Computed values

Q: What does LAK on r2SCAN geometries give for an In atom (neighbours O at 2.11, 2.18, 2.18, 2.22, 2.23 and 2.26 Å; nearest metal Ga at 3.06 Å; 4.13 Å from the defect) at interstitial H (charge 0; as H on metal; nearest metals Zn at 1.7 Å, Zn at 1.9 Å, Zn at 2.7 Å, In at 2.8 Å and Zn at 2.8 Å) in a-InGaZnO (In:Ga:Zn = 1:3:2) (remark: a learned potential made the glass; the isotropic part lacks core polarization; this form is never the stable one in HSE06)?
A: The isotropic ¹¹⁵In HFCC is -20.0 MHz, the ¹¹⁵In hyperfine coupling tensor principal component (smallest in magnitude) is -18.7 MHz, the ¹¹⁵In HFCC (intermediate-magnitude principal component) is -20.5 MHz and the strongest principal hyperfine coupling to the indium-115 nucleus is -20.7 MHz.